formula; symmetry; case; method; result
Zr2SSe2Te; P3m1; uniaxially strained by -2% along [1-100]; PBE+D3(BJ); volume 25 Å³ per atom
Mn2Ni4ZnGe; C2/m; +1.2% uniaxial strain along [001]; MACE-MPA-0 (machine-learned potential); "energy relative to the unstrained cell 0.435 meV/atom; uniaxial stress, positive in tension 0.960 GPa"